| Crystal | Theory | net magnetic moment μ [μB per atom] |
|---|---|---|
| stannite-type Cu2HgSiTe4 | HSEsol | 0.00 |